Computed values

Q: What does ωB97M-V//r²SCAN+rVV10 give for the reaction Cu* + Cl* + HBr(g) → Cu vacancy + CuBr(g) + HCl(g) at a top Cu atom (originally bonded to 3 Cl) on (110) facet of CuCl (1.60 nm² cell) (remark: r2SCAN+rVV10 missed its lab check on which materials etch; the whole slab distorted, so it may not be the real surface)?
A: The overall reaction energy per atom removed is 2.50 eV.

Task: estimate the DFT-HSE06 result for La on Zr's site next to Y on Zr's site in ZrSiO4 (I41/amd) (in its lowest form at each charge) (remark: the supercell may bias an open shell's anisotropy; not checked against measurements).
Answer: transition level above the valence band top at a hydrostatic volume change of -1.5% (+1/0) 0.238 eV, transition level above the valence band top at a hydrostatic volume change of +1.5% (+1/0) 0.233 eV, transition level above the valence band top at -2% biaxial strain in the (001) plane (+1/0) 0.183 eV, transition level above the valence band top at -1% strain under uniaxial stress along [100] in the most favourable orientation (+1/0) 0.255 eV and transition level above the valence band top at +1% strain under uniaxial stress along [100] in the most favourable orientation (+1/0) 0.266 eV

Q: What does ωB97M-V/C-PCM//B3LYP-D4 give for the aqueous cleavage of the Si-Ge bond of SiH(OH)2-GeH3 (a cluster model of SiGe) by water (helped by NH3) (3 further explicit waters, etchant at 1 mol/L, associative path) (remark: this method missed its lab check; the change with temperature is unreliable; ωB97M-V's barriers for Ge and SiGe are far above those from measured etch rates)?
A: The log10 of the Eyring rate per bond in s⁻¹ (80 °C, 1 mol/L of etchant) is 3.4.

Task: estimate the DFT-r2SCAN result for an As vacancy near the interface of Al2O3 on As-terminated In0.5Ga0.5As(001) (3.8 Å into the In0.5Ga0.5As from interface 1, the upper As-terminated (001) face of In0.5Ga0.5As against Al2O3, at a site bonded to 2 Ga + 2 In, Fermi level at the VBM of In0.5Ga0.5As, against grey As) (remark: one site in one model; not checked against measurements).
Answer: formation energy (charge +3) 3.37 eV and formation energy (charge +2) 3.27 eV

Task: estimate the harmonic transition-state theory on rev-vdW-DF2 result for the step SiCl₄* → SiCl₃* + Cl* on O-precovered CsCl-type RuSi(110) (Ru/Si termination, 12.3 O nm⁻²) (0.97 nm² cell) (remark: this method missed its lab check on clean surfaces' barriers; the layer has a lower arrangement that the search missed; the surface itself rearranges; counts from the reactant's rearranged layer; the search may have missed a lower arrangement of the layer; may include a further rebuilding of the surface; only an estimate, as no saddle converged; may be too fast, as any rise to the separated fragments isn't counted; DFT didn't follow the whole path).
Answer: log10 of the reaction probability per collision from the gas (300 °C, if the layer doesn't block it) -18.0

Task: estimate the r²SCAN ΔSCF on r²SCAN+rVV10 geometries result for an F atom (in C4F5; bonded to C, and to Mg of the surface; one of 2 alike) of reacted hexafluorobutadiene (split into C4F5 (on Mg and O) and F (on Mg)) on clean (100) surface of MgO (coverage 0.71 per nm²) (remark: its lab check passed, but had no case like this; other products may be lower).
Answer: core-level F 1s binding energy (from the vacuum level of the adsorbate-free surface, calibrated to one measured line) 691.43 eV

Task: estimate the DFT-r2SCAN result for bulk diffusion of Ag in fcc Ir (remark: this method missed its lab check).
Answer: energy of the substitutional Ag above the most stable state of Ag there 0.00 eV and energy of the pair of substitutional Ag and a vacancy on Ir sites above the most stable state of Ag there 1.46 eV

Q: What does DFT-r2SCAN give for amorphous W50Si20N30 (remark: not checked against measurements; a learned potential made the glass; so fast a quench may leave fewer than a real film has)?
A: The mean number of N neighbors of a Si atom (within 2.2 Å) is 0.6.

Task: estimate the DFT-r2SCAN result for a Ga atom (bonded to 4 O at 1.82 to 1.87 Å) (the lower in coupling of 2 such) in a-GaZnO (Ga:Zn = 5:1) (defect-free, quenched sample 5) (remark: such values missed their lab check; a learned potential made the glass).
Answer: quadrupole coupling C_Q of ⁷¹Ga 10.3 MHz and field-gradient asymmetry η 0.45

Q: What does RPBE give for the Nb–vacancy pair (v_Ni–Nb_Ni) in Ni (in the lowest form on its migration path) (remark: this method missed its lab check)?
A: The relaxation volume is 1.6 Å³.

Task: estimate the DFT-r2SCAN result for an O vacancy near the interface of Al-doped HfO₂/SiO₂ on Si(001) (0.8 Å into the amorphous SiO2 from interface 2, the first interface of SiO2 with HfO2, total charge 0, reaction: Si-Si + H2 → Si-H + H-Si) (remark: one path at one site in one model; may include a change elsewhere in the stack; not checked against measurements).
Answer: forward barrier 2.64 eV, reverse barrier 2.86 eV and reaction energy (final less initial state) -0.23 eV

Q: What does ωB97M-V/SMD//B3LYP-D4 give for the aqueous cleavage of the Si-O bond of Si(CH3)(OH)2-OSiH3 (a cluster model of a low-k organosilicate) by water (4 further explicit waters, in pure water, associative path) (remark: this method missed its lab check)?
A: The gas-phase electronic part of the Gibbs energy barrier at 25 °C is 19.4 kJ/mol, the continuum solvation part of the Gibbs energy barrier at 25 °C is 19.7 kJ/mol, the zero-point part of the Gibbs energy barrier at 25 °C is 6.0 kJ/mol, the thermal enthalpy part of the Gibbs energy barrier at 25 °C is -5.7 kJ/mol and the entropic (-TΔS) part of the Gibbs energy barrier at 25 °C is 62.0 kJ/mol.

Q: What does HSE06-D3(BJ)//r²SCAN+rVV10 with a ωB97M-V cluster correction give for the reaction H* + H* → H2(g) (recombinative desorption) at the two atoms of the upper terrace's last dimer (Si-H and Ge-H) on H-covered Si(001)-2×1 with rebonded SB steps (4.73 nm² cell) (remark: not checked against measurements)?
A: The reaction energy (to the separated products) is 1.93 eV, the reaction energy (to the adsorbed products, before desorption) is 1.86 eV and the desorption energy of the gaseous product is 0.07 eV.

Q: What does DFT-r2SCAN give for the polar Pca2₁ phase of ZrO₂ with 6.25 cat.% Ce ((001) film at +2% biaxial strain, one quasi-random Zr30Ce2O64 cell, lowest unconstrained path found for polarization reversal in 32 formula units) (remark: not checked against measurements; the path passes a structure below both polar states)?
A: The switching barrier is 9.6 meV per formula unit.

Q: What does optB86b-vdW on r²SCAN geometries give for Cd on Ta's site in TaSi2 (P6222) (rich limits set by the pure elements or spontaneous vacancies, ignoring other compounds) (remark: not checked against measurements)?
A: The solution energy (Ta-rich, Cd from bulk Cd) is 4.32 eV and the solution energy (Si-rich, Cd from bulk Cd) is 2.96 eV.

Task: estimate the r²SCAN + T-matrix and Boltzmann transport result for As on the Zn site in ZnInGaO₄ (zinc indium gallium oxide) (R3m) (ordered model, charge +1, no free-carrier scattering, 1e20 defects/cm³) (remark: this method missed its lab check on dopants that give free carriers; the defect's scattering is probably a little low; the real, disordered material conducts heat much less well).
Answer: mean phonon-defect scattering rate from the force-constant change alone (0.5 THz) 0.055 ns⁻¹ and mean phonon-defect scattering rate from the force-constant change alone (1 THz) 1.2 ns⁻¹